At the r²SCAN level, the Mg interstitial in tetragonal IrO$_{2}$ (space group P4$_{2}$/mnm, tetragonal) (remark: not checked against measurements) shows a heat of solution of Mg from bulk magnesium of -0.79 eV.